[HSE] beta-gallium oxide (C2/m, #12), Ge(Ga)-O(i) associate, charge 0, spin 1/2, on the Ga site with 4 O at a mean 1.84 Å, about C1 symmetry, nucleus: Ga with 4 O at 1.83 to 1.86 Å, 2.64 Å from the atom with the most spin (remark: this charge is never the stable one): ⁶⁹Ga quadrupole coupling constant = 25.5 MHz, asymmetry parameter of the electric-field-gradient (EFG) tensor = 0.30, Voronoi spin population of the atom = -0.005 electrons, PAW-sphere s spin population of the atom = -0.002 electrons, p-projected spin magnetization within the atom's PAW sphere = -0.004 electrons
[HSE] interstitial Ga atom in the vicinity of the a-Al2O3/a-InGa3Zn2O8 interface, 6.8 Å into the amorphous InGa3Zn2O8 from interface 1, bonded to 4 O at charge +3, bonded to 1 In + 3 O at charge +1 (remark: one site in one model; includes a wider rearrangement of the stack; not converged with the cell's size; this method missed its lab check): effective correlation energy U_eff at charge state +2 = -2.71 eV
[r2SCAN+rVV10//rev-vdW-DF2] the reaction Si3H8* → SiH3SiH2* + SiH3* on Si-terminated CoSi2(111) precovered with 3.4 acac per nm², 1.49 nm² cell, acac: acetylacetonate (remark: the same calculation in rev-vdW-DF2 missed its lab check on clean surfaces' barriers; the layer has a lower arrangement that the search missed; the barrier may be too low, as DFT didn't follow the whole path): E_a from the adsorbed reactant = 1.02 eV, transition-state energy referenced to the vapor-phase reactant = 0.68 eV
[ωB97M-V/SMD//B3LYP-D4] first transition state in the aqueous cleavage of the Si-C bond of Si(OH)2F-CH3 (a cluster model of a low-k organosilicate) by OH⁻ with N(CH3)4⁺, 3 further explicit waters, etchant at 1 mol/L, its parts already together, associative path; at this point: Si-O forms: Si-C WBO (bond to leaving group) = 0.79, charge of the central Si in Knizia's intrinsic atomic orbital scheme = 1.85 e, IAO charge on the leaving C = -0.94 e, Wiberg bond order of the Si–O bond being formed = 0.18
[RPBE//rev-vdW-DF2] surface reaction Al(iPr-amd)(C2H5)(a) → Al(C2H5)(a) + iPr-amd(a) on a slab of Al-terminated Ni2Al3(10-11), iPr-amd: N,N'-diisopropylacetamidinate: E_a from the adsorbed reactant = 0.79 eV
[HSE] alpha-quartz silica (P3221, #154), S(O)-Sn(Si) associate, charge -1, spin 1/2, about C1 symmetry, nucleus: O with 2 Si at 1.61 Å, 3.33 Å from the atom with the most spin: p-projected spin magnetization within the atom's PAW sphere = 0.007 electrons
[ωB97M-V/SMD//B3LYP-D4] aqueous cleavage of the Al-N bond of Al(NH2)2(NH3)-NHAl(NH2)2(NH3) (a cluster model of AlN) by H2O2 (keeping its O-O bond), pathway with the entering group first bound to the metal, at 1 M etchant with 3 more explicit waters (remark: this method missed its lab check; includes the metal's uptake of water; the metal may hold too few waters; forms with a further bridge, which can be much lower, were left out): Gibbs free energy of the reactant complex relative to the separated reactants at 25 °C = -219.6 kJ/mol, Gibbs free energy of the first transition state (Al-O bond formation) relative to the separated reactants at 25 °C = -182.9 kJ/mol, relative Gibbs energy ΔG of the intermediate (bond uncleaved, incoming non-water group bound to the metal, 25 °C, separated reactants as zero) = -234.1 kJ/mol, ΔG‡(TS2) with respect to the separated reactants for Al–N bond scission at 25 °C = -189.1 kJ/mol, free energy of the product complex with respect to the isolated reactants at 25 °C = -237.3 kJ/mol
[r²SCAN] AlN (F-43m), in shear on (111) along [-1-12], other stresses relaxed: Al-N bond length (most elongated bond of this type) under a shear strain of 17.5% = 1.915 Å